First-principles data

Calculations on nickel monosilicide [Pmmn, No. 59] (biaxial ε∥ = -0.75%, (001) plane) with DFT (PBE) yield a softest optical mode frequency at q = 0 (negative if unstable) of 177.1 cm-1. Calculations on Na₂SrSiS₄ [I4̄2m, No. 121] with PET-MAD-S 1.6 (machine-learned potential) yield a volume per atom of 23.4 Å³ per atom. Calculations on HfSeTe [P2/m, No. 10] (+2.4% uniaxial deformation along [100]) with PBE+D3(BJ) yield an E_strain of 1.830 meV atom⁻¹ and a uniaxial stress (tension positive) of 0.908 GPa. With EAM (force field), we obtain for CoPtNi [I4mm, No. 107] an elastic modulus C44 of 92.60 GPa, a VRH Poisson's ratio of 0.366, an isotropic aggregate VP of 4.313 km/s, an aggregate shear-wave velocity VS of 1.980 km/s and a θD^el of 290.0 K.